Simulation summary

CaPbF6 (Fm-3m), at 4 GPa
functional: G0W0+BSE
binding energy of the lowest direct exciton: 3.060 eV
energy of the lowest bright exciton: 5.495 eV
refractive index at 589 nm with excitons: 1.448

orthorhombic CsBrF2 (No. 58), +1% biaxial strain in the (010) plane
functional: G0W0+BSE
binding energy of the lowest direct exciton: 3.900 eV
energy of the lowest bright exciton: 6.157 eV
refractive index at 589 nm with excitons: 1.513

tetragonal Ca4O3S (No. 121), at 12 GPa
functional: HSE06+BSE
binding energy of the lowest direct exciton: 0.568 eV
energy of the lowest bright exciton: 4.748 eV
refractive index at 589 nm with excitons: 2.097

rhombohedral LiLu2NbO6 (No. 146), on the lattice of LiLa2NbO6
functional: HSE06+BSE
remark: doubtful
binding energy of the lowest direct exciton: 0.722 eV
energy of the lowest bright exciton: 4.181 eV
refractive index at 589 nm with excitons: 2.181

rhombohedral LiLuC2O6 (No. 148), +0.8% uniaxial strain along [0001]
functional: HSE06+BSE
remark: doubtful
binding energy of the lowest direct exciton: 2.590 eV
energy of the lowest bright exciton: 5.382 eV
refractive index at 589 nm with excitons: 1.816

h-boron nitride, +1.5% shear strain between [1-100] and [0001]
functional: HSE06+BSE
binding energy of the lowest direct exciton: 0.852 eV
energy of the lowest bright exciton: 5.221 eV
refractive index at 589 nm with excitons: 2.183
expt.: unstrained BN (hexagonal, P63/mmc): exciton binding energy = 130 meV, or 0.13 eV, refractive index = 1.8

tetragonal InHCl (No. 139)
functional: G0W0+BSE
binding energy of the lowest direct exciton: 0.751 eV
energy of the lowest bright exciton: 4.138 eV
refractive index at 589 nm with excitons: 1.961

elpasolite Cs2KScCl6
functional: HSE06+BSE
binding energy of the lowest direct exciton: 2.054 eV
energy of the lowest bright exciton: 4.126 eV
refractive index at 589 nm with excitons: 1.778

trigonal strontium aluminosilicate (No. 147)
functional: HSE06+BSE
binding energy of the lowest direct exciton: 1.010 eV
energy of the lowest bright exciton: 5.814 eV
refractive index at 589 nm with excitons: 1.660
expt.: SrAl2Si2O8 (phase not stated): refractive index = 1.574 (at 589 nm, least principal value, synthetic fibres, feldspar structure uncertain)

InGaV2O8 (C2/m)
functional: HSE06+BSE
binding energy of the lowest direct exciton: 1.053 eV
energy of the lowest bright exciton: 3.795 eV
refractive index at 589 nm with excitons: 2.138

2H-copper(I) aluminate (No. 194)
functional: HSE06+BSE
binding energy of the lowest direct exciton: 0.541 eV
energy of the lowest bright exciton: 3.637 eV
refractive index at 589 nm with excitons: 2.442

monoclinic calcium tungsten oxide (No. 13)
functional: G0W0+BSE
binding energy of the lowest direct exciton: 1.594 eV
energy of the lowest bright exciton: 4.940 eV
refractive index at 589 nm with excitons: 1.996
expt.: CaWO4 (tetragonal, I41/a): refractive index = 1.92 (anisotropic)

wolframite indium tantalate (No. 13)
functional: HSE06+BSE
binding energy of the lowest direct exciton: 0.538 eV
energy of the lowest bright exciton: 5.016 eV
refractive index at 589 nm with excitons: 2.235

rhombohedral strontium orthovanadate (No. 166), -3.6% biaxial strain in the (0001) plane, other dimensions held
functional: HSE06+BSE
binding energy of the lowest direct exciton: 1.750 eV
energy of the lowest bright exciton: 3.831 eV
refractive index at 589 nm with excitons: 2.059

Ba3HfZrTiO9 (P3m1), +2% biaxial strain in the (0001) plane, other dimensions held
functional: HSE06+BSE
binding energy of the lowest direct exciton: 0.797 eV
refractive index at 589 nm with excitons: 2.240

rhombohedral Na2SiTeO6 (No. 146)
functional: HSE06+BSE
binding energy of the lowest direct exciton: 1.326 eV
energy of the lowest bright exciton: 4.582 eV
refractive index at 589 nm with excitons: 1.861

orthorhombic tridymite (silicon dioxide) (No. 20), +0.5% biaxial strain in the (001) plane
functional: HSE06+BSE
binding energy of the lowest direct exciton: 1.370 eV
refractive index at 589 nm with excitons: 1.536
expt.: unstrained SiO2 (α-quartz, P3121): exciton binding energy = 0.6 eV (single crystal, approximate, absorption edge minus first exciton peak), refractive index = 1.5442 (at 589.2 nm)

monoclinic SrOBr (No. 12), on the lattice of CaOBr
functional: HSE06+BSE
binding energy of the lowest direct exciton: 2.699 eV

tetragonal BeCN2 (No. 119), +1.5% biaxial strain in the (001) plane
functional: HSE06+BSE
binding energy of the lowest direct exciton: 1.265 eV
refractive index at 589 nm with excitons: 1.995

orthorhombic silver dicyanamide (No. 63)
functional: G0W0+BSE
binding energy of the lowest direct exciton: 0.657 eV
energy of the lowest bright exciton: 4.318 eV
refractive index at 589 nm with excitons: 2.048

Cs2AlF5 (P4/mmm)
functional: HSE06+BSE
binding energy of the lowest direct exciton: 1.525 eV
energy of the lowest bright exciton: 6.472 eV
refractive index at 589 nm with excitons: 1.461

orthorhombic Li2CaI4 (No. 65)
functional: HSE06+BSE
binding energy of the lowest direct exciton: 0.665 eV
energy of the lowest bright exciton: 4.255 eV
refractive index at 589 nm with excitons: 2.099

delafossite AgAlO2 (R-3m)
functional: HSE06+BSE
binding energy of the lowest direct exciton: 0.401 eV
energy of the lowest bright exciton: 3.913 eV
refractive index at 589 nm with excitons: 2.470

rhombohedral Ca2LaNbO6 (No. 146)
functional: HSE06+BSE
remark: doubtful
binding energy of the lowest direct exciton: 1.127 eV
energy of the lowest bright exciton: 4.611 eV
refractive index at 589 nm with excitons: 2.140